gaseous SiCl3(iPr-amd) (name: trichloro(N,N'-diisopropylacetamidinato)silane) was studied in G0W0@ωB97X-D3(BJ)//ωB97X-D3(BJ) (remark: not checked against measurements), where its binding energy of occupied level 30, counted from the highest, with levels of like energy grouped equals 25.2 eV, its binding energy of occupied level 31, counted from the highest, with levels of like energy grouped equals 25.6 eV, its binding energy of occupied level 32, counted from the highest, with levels of like energy grouped equals 27.6 eV and its binding energy of occupied level 33, counted from the highest, with levels of like energy grouped equals 30.6 eV.